Within PBEsol, orthorhombic LiHfNO [Pmmn] (remark: doubtful) is found to have a hole eff. mass (directional harmonic avg.) of 0.424 m_0.